Calculated properties

1. c-In₂O₃, Liᵢ center, q = +1: DFT-HSE06 d(Li–In) for the 2nd–5th nearest In atoms 2.66 Å, k_stretch(Li–In) for the 2nd–5th closest In atoms to Li 2.7 eV/Å², lithium–oxygen separation for the 5th to 6th closest neighbouring oxygen atoms 2.66 Å, Li–O stretching force constant for the 5th to 6th nearest O atoms -0.8 eV/Å²